DFT results

At the DFT (PBEsol) level, rhombohedral CoOsF$_6$ in R-3, rhombohedral shows a lowest optical phonon at the zone centre (negative if imaginary) of 96.92 cm⁻¹.
According to MACE-MPA-0 (machine-learned potential), tetragonal ordered SrMg$_{0.8}$Zn$_{0.2}$ in P4/mmm, tetragonal has a lowest optical phonon at the zone centre (negative if imaginary) of 40.96 cm⁻¹.
According to PET-MAD-S 1.6 (machine-learned potential), LaNb2Al4 in I4/mmm has a lowest optical phonon at the zone centre (negative if imaginary) of 114.0 cm⁻¹.
At the PET-OMat-S (machine-learned potential) level, hexagonal Sc$_3$CoIn in P6$_3$/mmc, hexagonal shows a lowest optical phonon at the zone centre (negative if imaginary) of 55.77 cm⁻¹.